formula, symmetry, functional, remark, top optical phonon [cm-1]
CdHgZn2S4, I-4, Stillinger-Weber (force field), without LO-TO splitting, 454